{"compound": "Mg2PH", "space_group": "R-3m", "method": "PET-MAD-S 1.6+D3(BJ) (machine-learned potential)", "elastic stiffness c44 [GPa]": 13.49, "isotropic Poisson ratio (VRH)": 0.286, "speed of sound (longitudinal, polycrystalline) [km s⁻¹]": 7.009, "polycrystalline shear wave velocity [km s⁻¹]": 3.837, "Debye characteristic temperature from elastic data [K]": 468.4}
{"compound": "Hf4GaAlN2", "space_group": "P-6m2", "method": "PET-MAD-S 1.6 (machine-learned potential)", "elastic stiffness c44 [GPa]": 127.1, "isotropic Poisson ratio (VRH)": 0.196, "speed of sound (longitudinal, polycrystalline) [km s⁻¹]": 5.176, "polycrystalline shear wave velocity [km s⁻¹]": 3.182, "Debye characteristic temperature from elastic data [K]": 418.6}
{"compound": "SrAgSi3", "space_group": "I4mm", "method": "MACE-MPA-0 (machine-learned potential)", "elastic stiffness c44 [GPa]": 34.68, "isotropic Poisson ratio (VRH)": 0.345, "speed of sound (longitudinal, polycrystalline) [km s⁻¹]": 4.560, "polycrystalline shear wave velocity [km s⁻¹]": 2.219, "Debye characteristic temperature from elastic data [K]": 273.9}
{"compound": "CuAsS", "space_group": "P-3m1", "method": "PET-OMat-S (machine-learned potential)", "elastic stiffness c44 [GPa]": 21.93, "isotropic Poisson ratio (VRH)": 0.343, "speed of sound (longitudinal, polycrystalline) [km s⁻¹]": 4.585, "polycrystalline shear wave velocity [km s⁻¹]": 2.243, "Debye characteristic temperature from elastic data [K]": 277.9}
{"compound": "BaZn2GeAs", "space_group": "I4mm", "method": "SevenNet-0 (machine-learned potential)", "elastic stiffness c44 [GPa]": 10.98, "isotropic Poisson ratio (VRH)": 0.388, "speed of sound (longitudinal, polycrystalline) [km s⁻¹]": 3.295, "polycrystalline shear wave velocity [km s⁻¹]": 1.411, "Debye characteristic temperature from elastic data [K]": 166.5}
{"compound": "LiAg2SbS4", "space_group": "I-4", "method": "PET-OMat-S (machine-learned potential)", "elastic stiffness c44 [GPa]": 17.34, "isotropic Poisson ratio (VRH)": 0.350, "speed of sound (longitudinal, polycrystalline) [km s⁻¹]": 3.680, "polycrystalline shear wave velocity [km s⁻¹]": 1.769, "Debye characteristic temperature from elastic data [K]": 205.7}
{"compound": "HfRh2Cu", "space_group": "P4/mmm", "method": "MACE-MPA-0 (machine-learned potential)", "elastic stiffness c44 [GPa]": 111.1, "isotropic Poisson ratio (VRH)": 0.299, "speed of sound (longitudinal, polycrystalline) [km s⁻¹]": 5.221, "polycrystalline shear wave velocity [km s⁻¹]": 2.794, "Debye characteristic temperature from elastic data [K]": 377.7}
{"compound": "WAu5", "space_group": "R32", "method": "DFT-PBEsol", "elastic stiffness c44 [GPa]": 17.45, "isotropic Poisson ratio (VRH)": 0.412, "speed of sound (longitudinal, polycrystalline) [km s⁻¹]": 3.612, "polycrystalline shear wave velocity [km s⁻¹]": 1.397, "Debye characteristic temperature from elastic data [K]": 184.6}